Q: What does DFT (r2SCAN) give for an O atom (bonded to 1 In and 2 Ga; 2.74 Å from the defect) at interstitial H (charge -1; as H on metal; nearest metals Zn at 1.7 Å, In at 1.8 Å, Ga at 2.8 Å, Ga at 2.9 Å and Ga at 3.4 Å) in a-InGaZnO (In:Ga:Zn = 1:4:1) (remark: such values missed their lab check; a learned potential made the glass; usually not the lowest form at this charge)?
A: The C_Q(¹⁷O) is 5.03 MHz and the EFG asymmetry parameter η is 0.35.

Q: What does RPBE on rescaled r²SCAN geometries give for a freestanding 0.42-nm-thick (111)-oriented thin film of cubic Os1 Si1 in Pm3̄m (thickness 5 atomic layers, two Si-terminated surfaces, T = 300 K, I ∥ [101̄]) (remark: not checked against measurements)?
A: The ballistic electrical conductance per unit width with a rigid -0.2 eV shift of the Fermi level is 3.09 G₀/nm, the ballistic electrical conductance per unit width with a rigid -0.1 eV shift of the Fermi level is 3.58 G₀/nm, the ballistic electrical conductance per unit width with a rigid +0.1 eV shift of the Fermi level is 3.90 G₀/nm and the ballistic electrical conductance per unit width with a rigid +0.2 eV shift of the Fermi level is 3.35 G₀/nm.

Task: estimate the DFT (r2SCAN) result for an O atom (bonded to 3 In; to 4 In without the defect; 2.70 Å from the defect) at an O vacancy holding one H (charge -1; as H on metal; the missing O was bonded to 4 In; nearest metals In at 2.0 Å, In at 2.2 Å, In at 2.4 Å, In at 2.6 Å and Ga at 3.4 Å) in amorphous In-Ga oxide (In:Ga = 2:1) (remark: not checked against measurements; a learned potential made the glass; it may ionize in a larger cell; metals trap two of the electrons, and in HSE06 such forms are almost never as stable as charge +1; includes a lasting rearrangement of the glass; without the cell's charged background, about 0.2 eV higher per unit of positive charge; with the core hole its sign may differ).
Answer: initial-state O 1s core-level shift (CLS) from the mean O binding energy in the defect-free film 0.20 eV and O 1s BE shift (initial state only, same atom, defective minus pristine) 0.41 eV

Task: estimate the LC-ωPBE-D3(BJ)/SMD//B3LYP-D4 result for Al–N bond cleavage in AlF₂(H₂O)-NHAl(OH)₂(H₂O) (a cluster model of AlN) by HF together with H₃O⁺ in aqueous solution (route starting with metal binding of the new group, in 1 M pre-associated etchant with 3 extra explicit solvent waters) (remark: this method missed its lab check; the metal has fewer neighbors than in many solids, so may react far more easily than its film; the metal may hold too few waters; ωB97M-V's barriers on metals are below measured ones; forms with a further bridge, which can be much lower, were left out).
Answer: Gibbs free energy of activation ΔG‡ at 25 °C for the greatest climb from the reactants or any previously reached minimum 53.9 kJ/mol and log10 k (Eyring, per bond, k in s⁻¹, 25 °C, 1 M preassociated etchant) 3.4

Task: estimate the RPBE//r²SCAN+rVV10 result for the reaction O-SnBr3* + H2O → O-SnBr2(OH)* + HBr (co-reactant's ligand exchange; following O-H* + SnBr4 → O-SnBr3* + HBr; the grafted Sn is bonded to three O of the surface) on amorphous InGaZnO4 with 6.9 OH per nm² (1.16 nm² cell) (remark: not checked against measurements; one patch of a glass that a learned potential made).
Answer: E_ads before reaction (negative = bound) -0.63 eV and reaction energy for the lowest-energy site found, between separated reactants and separated products 0.05 eV

Task: estimate the RPBE result for hexagonal Ge3 N4 in P6₃/m (β-Si₃N₄ type).
Answer: lattice parameter a 8.175 Å and c-axis length 3.131 Å

Task: estimate the HSE06 ΔSCF on r²SCAN+rVV10 geometries result for a C atom (bonded to 3 H and Pt; C-Pt 2.06 Å; one of 2 alike) of intact adsorbed Pt(MeCp)Me3 on bare GaAs(110) (coverage 0.74 per nm²) (remark: not checked against measurements; partly dissociated, with a bond stretched by over 18%; a charge-transfer final state, so the main line may lie higher).
Answer: core-level C 1s binding-energy shift (relative to C bonded to 3 H and Pt in gaseous Pt(MeCp)Me3) -0.86 eV

Q: What does optB88-vdW//rev-vdW-DF2 give for the reaction Rh(C2H4)2(Cp)* → Rh(C2H4)2* + (Cp)* on Rh(211) precovered with 7.3 CO per nm² (in-plane cell area 1.78 nm²) (remark: the same calculation in rev-vdW-DF2 missed its lab check on clean surfaces' barriers; an adsorbate's ring lies on the surface, and has nearly left its metal; an adsorbed state may be short-lived; only an estimate, as no saddle converged; the top lies below the separated reactants or products)?
A: The energy barrier for the surface reaction from the adsorbed initial state is -0.02 eV.

Q: What does r²SCAN+rVV10 give for the band of the torsion of OH bonded to Si (mixed with the bend of OH bonded to Hf and Zr; one mode per cell) at the reacting site after the step Zr-O-H* + HfCl4 → Zr-O-HfCl3* + HCl (earlier: ZrCl4 binds at O-H and loses Cl as HCl, then H2O replaces the grafted group's Cl with OH, releasing HCl (three times)) on (101) surface of α-cristobalite SiO₂ with 4.9 Q³ silanols/nm² (in-plane cell area of 1.6 nm²) (remark: such values missed their lab check in r2SCAN+rVV10; the product may have lower forms; less sure, as it couples to atoms that were held)?
A: The vibrational frequency in the harmonic approximation is 504 cm⁻¹.

Q: What does DFT (PBEsol) give for the Ru impurity on the (111) surface of cubic Ir in Fm3̄m (surface: vicinal (332) (unreconstructed), step: B (close-packed, triangular microfacet), terrace width: 12.5 Å, line density: 1 Ru/8.1 Å of step, site: substitutional Ru_Ir (top layer, step foot)) (remark: converged only to about 0.04 eV)?
A: The work function change relative to the clean surface is 0.12 eV.

Task: estimate the HSE06 ΔSCF on r²SCAN+rVV10 geometries result for a C atom (in C4H10AlO4; bonded to 2 O and 2 C) of the adsorbed product of the step O-AlMe(OiPr)* + O3 → O-AlMe(OCMe2-OOOH)* (earlier: AlMe2(OiPr) monomer binds at O-H and loses Me as CH4) on α-Al₂O₃ (0001) (hydroxylated, bridging OH: 15.3 nm⁻²) (coverage = 0.73/nm2) (remark: its lab check passed, but had no case like this; the product may have lower forms).
Answer: C 1s binding energy (referenced to the vacuum level of the adsorbate-free surface, calibrated to one measured line) 292.03 eV

Task: estimate the LAK on r²SCAN geometries result for an In atom (bonded to 5 O and 1 H; to 5 O without the defect; 2.27 Å from the defect) at interstitial H (charge -1; as H on metal; nearest metals In at 1.8 Å, In at 2.3 Å, In at 2.5 Å, In at 3.1 Å and In at 3.1 Å) in a-In-Zn-O (cation ratio In:Zn = 5:1) (remark: such values missed their lab check, which had only other elements; a learned potential made the glass; usually not the lowest form at this charge; includes a lasting rearrangement of the glass; the sign means little, as η is near 1).
Answer: ¹¹⁵In nuclear quadrupole coupling constant (C_Q) 284 MHz

Q: What does r²SCAN-D4//ωB97X-D3(BJ) give for gaseous Co(SiH3)(CO) (name: carbonyl(silyl)cobalt) (remark: not checked against measurements)?
A: The adiabatic ionization energy (AIE) including structural rearrangement of the cation is 7.48 eV.

Q: What does LAK on r²SCAN geometries give for an O atom (bonded to 3 In; 3.37 Å from the defect) at interstitial H (charge -1; as a hydroxyl; nearest metals In at 2.6 Å, In at 2.7 Å, In at 2.7 Å, In at 2.7 Å and In at 2.9 Å) in In₂O₃ (amorphous) (remark: such values missed their lab check; a learned potential made the glass; it may ionize in a larger cell; metals trap two of the electrons, and in HSE06 such forms are almost never as stable as charge +1)?
A: The C_Q(¹⁷O) is 5.03 MHz.

Q: What does r²SCAN+rVV10 give for the band of the in-plane vibration of H bonded to three Ru (the lower in wavenumber of 2 such; one mode per cell) at the reacting site after the step BH3 → BH2* + H* on bare Ru(0001) (1.0 nm² cell) (remark: not checked against measurements; the product may have lower forms)?
A: The IR band intensity per simulation cell (electric field along the surface normal) is 0.0 km/mol.

Task: estimate the DFT (PBEsol) result for substitutional Pt on the Nb site at the 1/2⟨111⟩ edge dislocation in cubic Nb in Im3̄m (b = 1/2⟨111⟩, ξ ∥ ⟨112⟩, (110) glide plane, defect repeated periodically every 8.0 Å along the line).
Answer: d_NN(Pt) in the bulk 2.83 Å and Löwdin atomic charge on Pt (bulk) 0.39 e